We ran HSE06 ΔSCF on r2SCAN+rVV10 geometries on a Cl atom (bonded to Zr; one of 2 alike) of intact adsorbed ZrCl4 on F-terminated monoclinic HfO₂(001) (7.6 bridging F/nm²) (adsorption density 0.95 nm⁻²) (remark: not checked against measurements; one of several forms of this termination; the surface is metastable, as it has a lower form) and found that its Cl 2p3/2 core-level shift (CLS) from the line of Cl bound to Zr in gas-phase ZrCl₄ is -1.74 eV.